Calculations on the etch step (*Si)SiCl3 + Cl(g) → *Si• + SiCl4(g) (Cl• breaking the last Si-Si back bond; once the site has reacted with 2 Cl2) on Si(100)-(2×1), with one Cl on each dimer atom (1.18 nm² cell) with r2SCAN+rVV10 (remark: this method missed its lab check on barriers; includes the strain of a crowded layer; its electronic state is in doubt; semilocal DFT tends to lower or remove radicals' barriers) yield an activation energy of the reverse reaction, measured from the adsorbed products of 4.87 eV.
With HSE06-D3(BJ)//r2SCAN+rVV10, we obtain for the reaction O-Ta(NMe2)4* + H → O-Ta(NMe2)3* + HNMe2 (ligand's removal by a hydrogen atom; following O-H* + Ta(NMe2)5 → O-Ta(NMe2)4* + HNMe2; the grafted Ta is bonded to one O of the surface) on OH-terminated α-cristobalite SiO2(101), 4.9 single SiOH/nm² (in-plane supercell area 1.63 nm²) (remark: not checked against measurements; other bonds change too) a reverse reaction barrier relative to the adsorbed product state of 1.54 eV and an overall energy barrier including desorption (largest rise from any state to a later one) of 0.83 eV.